DFT results

formula  symmetry  method  result
ordered Ga₀.₇₅Al₀.₂₅P₀.₇₅As₀.₂₅  Cm, monoclinic  PBEsol  hole mass (harmonic mean over directions) 0.203 m_e
InSc₆YN₈  Pmm2, orthorhombic  PBE  volume 12.1 Å³/atom